First-principles data

According to B2GP-PLYP-D3(BJ)//ωB97X-D3(BJ), the gas-phase dissociation Pt(vtms)(CO)2 → Pt(vtms)(CO) + CO (vtms: vinyltrimethylsilane) (remark: not checked against measurements) has an energy required to break the bond at T = 0 K of 1.38 eV. According to r2SCAN-D4//ωB97X-D3(BJ), the gas-phase dissociation MgCp(OtBu) → MgCp + OtBu (remark: not checked against measurements) has an energy required to break the bond at T = 0 K of 3.92 eV. According to CCSD(T)//ωB97X-D3(BJ), the gas-phase dissociation Al(CH2tBu)Cl2 → AlCl2 + CH2tBu (remark: not checked against measurements) has an energy required to break the bond at T = 0 K of 3.46 eV. According to CCSD(T)//ωB97X-D3(BJ), cleavage of the GaCl2–NC4H8 bond in gas-phase GaCl2(NC4H8) (ligand: pyrrolidino) (remark: not checked against measurements) has an energy required to break the bond at T = 0 K of 3.29 eV. According to r2SCAN-D4//ωB97X-D3(BJ), the gas-phase dissociation NbCl4(NHtBu) → NbCl3(NHtBu) + Cl (remark: not checked against measurements) has an energy required to break the bond at T = 0 K of 3.15 eV. According to B2GP-PLYP-D3(BJ)//ωB97X-D3(BJ), the gas-phase dissociation MoO2H(iPr-amd) → MoO2(iPr-amd) + H (iPr-amd: N,N'-diisopropylacetamidinato) (remark: not checked against measurements) has an energy required to break the bond at T = 0 K of 2.50 eV. At the r2SCAN-D4//ωB97X-D3(BJ) level, the gas-phase dissociation PMe2(tBu) → PMe(tBu) + CH3 (remark: not checked against measurements) shows an energy required to break the bond at T = 0 K of 2.82 eV. According to CCSD(T)//ωB97X-D3(BJ), the gas-phase dissociation AlMe2(OtBu) → AlMe(OtBu) + CH3 (remark: not checked against measurements) has an energy required to break the bond at T = 0 K of 3.54 eV. At the PBE0-D3(BJ)//ωB97X-D3(BJ) level, the gas-phase dissociation Te(NEt2)(OH) → Te(NEt2) + OH (remark: not checked against measurements) shows an energy required to break the bond at T = 0 K of 2.61 eV. According to B2GP-PLYP-D3(BJ)//ωB97X-D3(BJ), the gas-phase dissociation Zr(OMe)4(SMe2) → Zr(OMe)3(SMe2) + OCH3 (remark: not checked against measurements) has an energy required to break the bond at T = 0 K of 4.91 eV. According to CCSD(T)//ωB97X-D3(BJ), the gas-phase dissociation IrCp(PH3) → IrCp + PH3 (remark: not checked against measurements) has an energy required to break the bond at T = 0 K of 2.41 eV. At the PBE0-D3(BJ)//ωB97X-D3(BJ) level, the gas-phase dissociation BCpMe2 → BCpMe + CH3 (remark: not checked against measurements) shows an energy required to break the bond at T = 0 K of 3.84 eV. According to B2GP-PLYP-D3(BJ)//ωB97X-D3(BJ), the gas-phase dissociation ScCp2(SiH3) → ScCp(SiH3) + Cp (remark: not checked against measurements) has an energy required to break the bond at T = 0 K of 4.73 eV. According to PBE0-D3(BJ)//ωB97X-D3(BJ), the gas-phase dissociation CoH(iPr-amd) → Co(iPr-amd) + H (iPr-amd: N,N'-diisopropylacetamidinato) (remark: not checked against measurements) has an energy required to break the bond at T = 0 K of 3.07 eV. At the ωB97M-V//ωB97X-D3(BJ) level, cleavage of the Cr(C2H4)(CO)3–CO bond in gas-phase Cr(C2H4)(CO)4 (remark: not checked against measurements; far from the other functionals) shows an energy required to break the bond at T = 0 K of 1.50 eV. According to r2SCAN-D4//ωB97X-D3(BJ), the gas-phase dissociation CoCp(CO)(thf) → CoCp(thf) + CO (thf: tetrahydrofuran) (remark: not checked against measurements; a ground state's spin is unsure) has an energy required to break the bond at T = 0 K of 1.85 eV. At the PBE0-D3(BJ)//ωB97X-D3(BJ) level, the isolated-molecule dissociation PdF(acac) → PdF + acac (acac: acetylacetonato) (remark: not checked against measurements) shows an energy required to break the bond at T = 0 K of 2.78 eV. According to PBE0-D3(BJ)//ωB97X-D3(BJ), the gas-phase dissociation Co(CF3)(CO)3 → Co(CF3)(CO)2 + CO (remark: not checked against measurements; a ground state's spin is unsure) has an energy required to break the bond at T = 0 K of 1.06 eV. According to PBE0-D3(BJ)//ωB97X-D3(BJ), the gas-phase dissociation SnF(hmds) → Sn(hmds) + F (hmds: bis(trimethylsilyl)amido) (remark: not checked against measurements) has an energy required to break the bond at T = 0 K of 5.11 eV. According to CCSD(T)//ωB97X-D3(BJ), the gas-phase dissociation SiCl3(StBu) → SiCl2(StBu) + Cl (remark: not checked against measurements) has an energy required to break the bond at T = 0 K of 4.62 eV. At the CCSD(T)//ωB97X-D3(BJ) level, the gas-phase dissociation Ti(NMe2)(OH)3 → Ti(NMe2)(OH)2 + OH (remark: not checked against measurements) shows an energy required to break the bond at T = 0 K of 4.70 eV. At the CCSD(T)//ωB97X-D3(BJ) level, the gas-phase dissociation SnCl2(OEt) → SnCl2 + OEt (remark: not checked against measurements; a structure keeps a stray imaginary mode) shows an energy required to break the bond at T = 0 K of 1.38 eV. According to CCSD(T)//ωB97X-D3(BJ), the gas-phase dissociation MoO2(NEtMe) → MoO(NEtMe) + O (remark: not checked against measurements; some of this molecule's thresholds have a large triples correction) has an energy required to break the bond at T = 0 K of 6.75 eV. According to CCSD(T)//ωB97X-D3(BJ), cleavage of the ZrCl4–H2O bond in gas-phase ZrCl4(OH2) (remark: not checked against measurements) has an energy required to break the bond at T = 0 K of 0.62 eV.